formula; symmetry; system; theory; remark; result
HfIn2Pd3; P4/mmm; -; r2SCAN meta-GGA; -; compression modulus 135 GPa
LiBr (100) on top of CuCrO2 (1-102); -; -; r2SCAN+rVV10; -; "interface separation energy 0.545 J m⁻²; shortest film–substrate distance 1.93 Å; interface dipole potential -0.237 eV"
P41212 SiO2(001) on R-3m Bi2Se3(0001); -; -; r2SCAN+rVV10; -; "interface separation energy 0.227 J m⁻²; shortest film–substrate distance 2.12 Å; interface dipole potential 0.610 eV"
2H-CuGaO2; P63/mmc; partner: Au(111); a learned potential, on a structure that it relaxed and DFT didn't; -; "ML force field W_adh for the interface with Au(111) (MLFF-optimised structure, not re-optimised by DFT) 0.60 J m⁻²; wetting ratio with Au(111) from a machine-learned potential (structure relaxed with that potential, not with DFT) 0.22; γ_int with Au(111) (MLIP energy and relaxation, not DFT-relaxed) 1.79 J m⁻²"
R-3c Al2O3(0001) on P63/mmc WS2(0001), fit 2; -; -; r2SCAN+rVV10 with HSE06 band edges; -; "valence band offset ΔE_v (positive if lower in WS2) -1.76 eV; conduction band offset ΔE_c (positive if lower in WS2) 4.93 eV"
P4/nmm SnO(001) on I-42d CuBSe2(101); -; -; r2SCAN+rVV10 with HSE06 band edges; -; "valence band offset ΔE_v (positive if lower in CuBSe2) 0.363 eV; conduction band offset ΔE_c (positive if lower in CuBSe2) -1.74 eV"
ZnO (11-20) on top of GaP (110), lattice match 2; -; -; r2SCAN+rVV10; -; "interface separation energy 0.849 J m⁻²; shortest film–substrate distance 1.69 Å; interface dipole potential -0.678 eV"
MgO (100) on top of AuI (001); -; -; r2SCAN+rVV10; -; "interface separation energy 0.326 J m⁻²; shortest film–substrate distance 3.40 Å; interface dipole potential -0.189 eV"
Pnma YF3(010) on Imma Zn2SnO4(100) [spinel (110)]; -; -; r2SCAN+rVV10 with HSE06 band edges; -; "valence band offset ΔE_v (positive if lower in Zn2SnO4) -3.22 eV; conduction band offset ΔE_c (positive if lower in Zn2SnO4) 4.28 eV"
Ti2AlC (0001) on top of BaSnO3 (110); -; -; r2SCAN+rVV10; -; "shortest film–substrate distance 1.96 Å; interface dipole potential 0.356 eV"
Mn4Fe10AlB4; P-42m; -; r2SCAN meta-GGA; -; E_form -0.21 eV per atom
Cmcm Pd3Te2(010) on Fd-3m MgAl2O4(110); -; -; r2SCAN+rVV10; this method failed a lab check: work of separation; interface separation energy 0.851 J m⁻²
Ni3N (0001) on top of CdO (100); -; -; r2SCAN+rVV10; this method failed a lab check: work of separation; interface separation energy 1.90 J m⁻²
BaSe (100) on top of Sr4P2O (001); -; -; r2SCAN+rVV10; -; "interface separation energy 1.09 J m⁻²; shortest film–substrate distance 3.00 Å; interface dipole potential 0.331 eV"
rhombohedral Al2O3 (0001) on top of ZnPtF6 (01-12); -; -; r2SCAN+rVV10; -; "interface separation energy 0.752 J m⁻²; shortest film–substrate distance 1.72 Å; interface dipole potential -1.33 eV"
CaF2 (111) on top of AgCl (111); -; -; r2SCAN+rVV10 with HSE06 band edges; -; "valence band offset ΔE_v (positive if lower in AgCl) -2.95 eV; conduction band offset ΔE_c (positive if lower in AgCl) 4.18 eV"